Simulation summary

compound; symmetry; case; method; remark; result; lab value
VMn3Li2O8; C2/m, no. 12; -; DFT (PBE); -; maximum spin magnetic moment on a single atom 3.052 μ_B; -
Li4PCl; R-3m, no. 166; -; MACE-MPA-0 (machine-learned potential); -; average volume per atom 19.3 Å³ per atom; -
greenockite (CdS); -; -; PBE0; -; calculated VBM–CBM gap 2.62 eV; band gap 2.41 eV (wurtzite, direct)
Mn6AuGaC2; P4/mmm; -; SevenNet-l3i5 (machine-learned potential); -; "Hill-averaged shear modulus GH 25.74 GPa; E_Hill 73.54 GPa; single-crystal elastic constant C11 251.6 GPa; single-crystal elastic constant C12 138.4 GPa; single-crystal elastic constant C13 112.5 GPa; single-crystal elastic constant C33 320.0 GPa"; -
SnSi5Ge6; P3m1, no. 156; -3% biaxial strain parallel to (0001); PBE0; -; calculated VBM–CBM gap 0.00 eV; -
Ge2SbGaS5; P3m1, no. 156; -; PET-MAD-S 1.6 (machine-learned potential); doubtful: it includes the strain energy of another functional's geometry; E_form -0.32 eV per atom; -
AlGa4As5; Imm2, no. 44; -; r2SCAN meta-GGA; -; "lattice constant a 4.010 angstrom; lattice constant b 20.04 angstrom; unit-cell parameter c 5.668 angstrom; mass density 4.961 g/cm³; mean NN distance 2.453 angstrom; min. Al–1NN distance 2.451 angstrom"; -
Si4C3Ge; Amm2, no. 38; -2% uniaxial deformation along [001]; PET-OMat-S (machine-learned potential); -; average volume per atom 12.7 Å³ per atom; -
Hf3S5Se; -; sheet, +1.5% biaxial strain in its plane; PET-OMAD-S+D3(BJ) (machine-learned potential); -; lowest q = 0 optical phonon frequency ν_opt (minus sign if imaginary) 49.07 1/cm; -
WNbSe2Te2; P-6m2, no. 187; -0.5% uniaxial deformation along [11-20]; rev-vdW-DF2; -; calculated VBM–CBM gap 0.00 eV; -
TiGeO4; Pnc2; -; r2SCAN meta-GGA; -; "mass density 5.251 g/cm³; mean NN distance 1.870 angstrom; lattice constant a 4.852 angstrom; lattice constant b 4.472 angstrom; unit-cell parameter c 5.378 angstrom; average distance from the Ti site to its 6 nearest neighbors 1.971 angstrom"; -
thortveitite-type In2Si2O7; -; +1.5% biaxial strain parallel to (100); PBE+D3(BJ); -; "elastic strain energy 3.421 meV atom⁻¹; avg. in-plane stress (+ = tension) 2.929 GPa"; -
InPS4; I-4, no. 82; +2% uniaxial deformation along [100]; DFT (PBE); without LO-TO splitting; ω_max(Γ) 526 1/cm; -
SiSn; Cm, no. 8; +1% biaxial strain parallel to (001); DFT (PBEsol); -; avg. in-plane stress (+ = tension) 0.606 GPa; -
CdPbSeTe; R3m, no. 160; -; RPBE; -; average volume per atom 30.4 Å³ per atom; -
Rh3NdC; Pm-3m, no. 221; -; DFT (PBEsol); without LO-TO splitting; ω_max(Γ) 368 1/cm; -